rev-vdW-DF2 with HSE06 band edges run on AlGa₇As₈ (F4̄3m), Ar in an interstitial position, an ordered alloy, with the pure elements as reservoirs (remark: a lower state may be missing; not checked against measurements) finished: formation energy with Fermi level in mid gap = 4.35 eV, most stable charge with Fermi level in mid gap = 0.00 e
r2SCAN with HSE06 band edges run on Al₃InP₄ (P4̄3m), Ru replacing In, an ordered alloy, in the growth that favours it most, with chemical potentials relative to the elements of -0.72 eV for Ru and -0.09 eV for In (remark: not checked against measurements) finished: formation energy with Fermi level in mid gap = 2.62 eV
r2SCAN with HSE06 band edges run on InAl3As4 (P-43m), Pb on In's site, an ordered alloy, with the pure elements as reservoirs (remark: not checked against measurements) finished: formation energy with Fermi level in mid gap = 1.39 eV, most stable charge with Fermi level in mid gap = 1 e
DFT-HSE06 run on hexagonal InN, Si replacing N, with the pure elements as reservoirs (remark: an unsure finite-size correction; not checked against measurements) finished: formation energy with Fermi level in mid gap = 0.30 eV, most stable charge with Fermi level in mid gap = 4 e, formation energy with Fermi level at valence band top (charge +4) = -1.06 eV, formation energy with Fermi level at valence band top (charge +3) = -0.43 eV
r2SCAN with HSE06 band edges run on 3C-GaP, Pt replacing Ga, with the pure elements as reservoirs (remark: not checked against measurements) finished: formation energy with Fermi level in mid gap = 1.55 eV, most stable charge with Fermi level in mid gap = -1 e
DFT-HSE06 run on Al2SbAs (P-4m2), Ba on Al's site, an ordered alloy, with the pure elements as reservoirs (remark: not checked against measurements) finished: formation energy with Fermi level in mid gap = 1.31 eV, most stable charge with Fermi level in mid gap = -1 e, formation energy with Fermi level at valence band top (charge +1) = 1.31 eV, formation energy with Fermi level at valence band top (charge 0) = 1.41 eV, formation energy with Fermi level at valence band top (charge -1) = 1.98 eV
r2SCAN with HSE06 band edges run on tetragonal perovskite TiBaO₃, Li in an interstitial position, with the pure elements as reservoirs (remark: the perfect host is probably unstable at 0 K; a lower state may be missing; not checked against measurements) finished: formation energy with Fermi level in mid gap = -1.01 eV, most stable charge with Fermi level in mid gap = 1 e
DFT-HSE06 run on cubic ZnS, Cl replacing S, with the pure elements as reservoirs (remark: not checked against measurements) finished: formation energy with Fermi level in mid gap = 0.20 eV, most stable charge with Fermi level in mid gap = 1 e, formation energy with Fermi level at valence band top (charge +1) = -1.49 eV
rev-vdW-DF2 with HSE06 band edges run on Zn₄SeS₃ (P4̄3m), Be replacing Zn, an ordered alloy, with the pure elements as reservoirs (remark: not checked against measurements) finished: formation energy with Fermi level in mid gap = -0.42 eV, most stable charge with Fermi level in mid gap = 0.00 e
DFT-HSE06 run on Al₈SbAs₇ (F4̄3m), Se replacing Sb, an ordered alloy, with the pure elements as reservoirs (remark: not checked against measurements) finished: formation energy with Fermi level in mid gap = -1.41 eV, most stable charge with Fermi level in mid gap = 1 e, formation energy with Fermi level at valence band top (charge +1) = -2.24 eV
r2SCAN with HSE06 band edges run on HfO2 (Pca21), Co on Hf's site, with the pure elements as reservoirs (remark: not checked against measurements) finished: formation energy with Fermi level in mid gap = 7.71 eV, most stable charge with Fermi level in mid gap = -2 e
r2SCAN with HSE06 band edges run on orthorhombic ZrPbO₃, Cr replacing Zr, with the pure elements as reservoirs (remark: not checked against measurements) finished: formation energy with Fermi level in mid gap = 4.56 eV, most stable charge with Fermi level in mid gap = -1 e